First-principles data

| Formula | Symmetry | Case | Method | Result |
|---|---|---|---|---|
| Cu | Fm-3m | foreign Mo atom on the (100) crystal face, substitutional Mo on a step-edge Cu site of unreconstructed vicinal (9 -1 1), 11.4 Å wide terraces, one Mo every 7.6 Å along the [011] step direction | PBEsol | height h above the ideal (unrelaxed) step edge 0.07 angstrom; lateral offset from the unrelaxed step edge toward the lower terrace -0.08 angstrom; d_min(Mo-Cu) 2.53 angstrom |
| Ru | P6_3/mmc | atomic H_ads on the (0001) face, hcp-hollow adsorption of H at the close-packed B ledge (triangular riser), binding to 1 Ru in the edge row and 2 in the terrace, line density 1/(8.1 Å), unreconstructed (01-19) vicinal face, terraces of mean width 10.5 Å bounded alternately by A and B ledges | PBEsol | height h above the ideal (unrelaxed) step edge 1.07 angstrom; lateral offset from the unrelaxed step edge toward the lower terrace -1.58 angstrom; d_min(H-Ru) 1.89 angstrom |